DFT results

Calculations on NiCoTi2Si2 [R3m] ((0001) biaxial strain, ε = +1%) with DFT (r2SCAN) yield a strain energy Es of 1.879 meV atom⁻¹ and a half-trace of the in-plane stress tensor (compression negative) of 2.081 GPa.
Calculations on Mg3Au2Zn [Cmmm] (-3% uniaxial strain along [010], other dimensions held) with SevenNet-l3i5 (machine-learned potential) yield a strain energy Es of 4.752 meV atom⁻¹ and a uniaxial normal stress (compression negative) of -2.970 GPa.
Calculations on C2H7N3O2 [P-1] ((010) biaxial strain, ε = -2.4%) with r²SCAN+D3(BJ) yield a strain energy Es of 0.947 meV atom⁻¹ and a half-trace of the in-plane stress tensor (compression negative) of -0.875 GPa.
With PET-OMat-S (machine-learned potential), we obtain for U2Cs2O7 [C2/m] (+2.25% biaxial (001) strain at constant perpendicular cell length) a strain energy Es of 11.65 meV atom⁻¹ and a half-trace of the in-plane stress tensor (compression negative) of 3.776 GPa.
With SevenNet-l3i5 (machine-learned potential), we obtain for Zn2Pt3V [P4/mmm] ((001) biaxial strain, ε = -1.6%) a strain energy Es of 5.408 meV atom⁻¹ and a half-trace of the in-plane stress tensor (compression negative) of -3.824 GPa.
With MACE-MPA-0+D3(BJ) (machine-learned potential), we obtain for Zn5S3Se2 [R3m] (-1.5% uniaxial strain along [0001]) a strain energy Es of 1.651 meV atom⁻¹ and a uniaxial normal stress (compression negative) of -1.686 GPa.
Calculations on A15 Zr3Au [Pm-3n] (-3% biaxial strain in the (110) plane) with EAM (force field) yield a strain energy Es of 11.07 meV atom⁻¹ and a half-trace of the in-plane stress tensor (compression negative) of -2.726 GPa.
With DFT (r2SCAN), we obtain for IrPtRh4Ni2Al8 [Imm2] (-4.5% uniaxial strain along [001], other dimensions held) (remark: doubtful) a strain energy Es of 32.63 meV atom⁻¹.